Calculations on the Ti-Ca pair (Ti_Al–Ca_Al) in w-aluminum nitride (ground-state configuration in each charge state) with r2SCAN (remark: not checked against measurements) yield a minimum principal component of the elastic dipole tensor, charge state -1, Fermi level at the valence band maximum (positive for expansion) of 10.6 eV, an elastic dipole tensor, middle principal component, q = -1, EF at VBM, positive if the defect expands the lattice of 29.8 eV and a largest principal value of the elastic dipole tensor in charge state -1 with the Fermi level at the VBM (positive for lattice expansion) of 30.0 eV.
With r2SCAN, we obtain for the H-Ta pair (H_i–Ta_Hf) in ordered Hf0.5Zr0.5O2 (space group Pc, No. 7) (alloy with ordered site occupancies, energetically preferred defect structure taken separately for each charge) (remark: not checked against measurements) a minimum principal component of the elastic dipole tensor for q = 0 (positive = expansive) of -3.7 eV, an intermediate principal elastic dipole component, charge 0 (sign convention: positive = expansive) of -0.4 eV and a P1 in the 0 charge state (elastic dipole principal values ordered P1 ≥ P2 ≥ P3, positive for dilatation of the crystal) of 0.7 eV.
With HSE06, we obtain for the vacancy-La pair (V_O–La_Hf) in monoclinic hafnia (ground-state configuration in each charge state) (remark: not checked against measurements) a minimum principal component of the elastic dipole tensor, charge state -1, Fermi level at the valence band maximum (positive for expansion) of 5.3 eV, an elastic dipole tensor, middle principal component, q = -1, EF at VBM, positive if the defect expands the lattice of 13.8 eV and a largest principal value of the elastic dipole tensor in charge state -1 with the Fermi level at the VBM (positive for lattice expansion) of 20.8 eV.
Calculations on the Ga-As pair (Ga_Si–As_Si) in low quartz (silicon dioxide) (ground-state configuration in each charge state) with HSE06 (remark: the supercell may bias an open shell's anisotropy; not checked against measurements) yield a minimum principal component of the elastic dipole tensor, charge state +1, Fermi level at the valence band maximum (positive for expansion) of -3.7 eV, an elastic dipole tensor, middle principal component, q = +1, EF at VBM, positive if the defect expands the lattice of 1.0 eV and a largest principal value of the elastic dipole tensor in charge state +1 with the Fermi level at the VBM (positive for lattice expansion) of 3.3 eV.
With HSE06, we obtain for the F-Be pair (F_i–Be_Si) in 4H-silicon carbide (space group P63mc, No. 186) (ground-state configuration in each charge state) (remark: the pair may not be bound; not checked against measurements) a minimum principal component of the elastic dipole tensor, charge state -3, Fermi level at the valence band maximum (positive for expansion) of 8.1 eV, an elastic dipole tensor, middle principal component, q = -3, EF at VBM, positive if the defect expands the lattice of 10.6 eV and a largest principal value of the elastic dipole tensor in charge state -3 with the Fermi level at the VBM (positive for lattice expansion) of 20.9 eV.
Calculations on the Y-B pair (Y_Hf–B_Si) in hafnium orthosilicate (space group I41/amd, No. 141) (ground-state configuration in each charge state) with r2SCAN (remark: the pair may not be bound; not checked against measurements) yield a minimum principal component of the elastic dipole tensor, charge state -2, Fermi level at the valence band maximum (positive for expansion) of 2.4 eV, an elastic dipole tensor, middle principal component, q = -2, EF at VBM, positive if the defect expands the lattice of 5.7 eV and a largest principal value of the elastic dipole tensor in charge state -2 with the Fermi level at the VBM (positive for lattice expansion) of 5.9 eV.
Calculations on the Si-Si pair (Si_Al–Si_Al) in alpha-aluminum oxide (space group R-3c, No. 167) (ground-state configuration in each charge state) with r2SCAN (remark: the pair may not be bound; not checked against measurements) yield a minimum principal component of the elastic dipole tensor, charge state +2, Fermi level at the valence band maximum (positive for expansion) of -12.7 eV, an elastic dipole tensor, middle principal component, q = +2, EF at VBM, positive if the defect expands the lattice of -12.5 eV and a largest principal value of the elastic dipole tensor in charge state +2 with the Fermi level at the VBM (positive for lattice expansion) of 5.0 eV.
With r2SCAN, we obtain for S on Ge's site next to interstitial F in diamond-cubic Ge (space group Fd-3m) (in its lowest form at each charge) a minimum principal component of the elastic dipole tensor, charge state -1, Fermi level at the valence band maximum (positive for expansion) of -1.2 eV, an elastic dipole tensor, middle principal component, q = -1, EF at VBM, positive if the defect expands the lattice of 7.5 eV and a largest principal value of the elastic dipole tensor in charge state -1 with the Fermi level at the VBM (positive for lattice expansion) of 11.0 eV.